DFT results

* Si (silicon), carbon-carbon pair (C_i–C_Si), charge 0, spin 1, about D2d symmetry, nucleus: Si with 4 Si at 2.34 to 2.36 Å, 3.95 Å from the atom with the most spin, mean of 4 alike: r2SCAN on HSE06 geometries local spin population from Voronoi analysis -0.001 electrons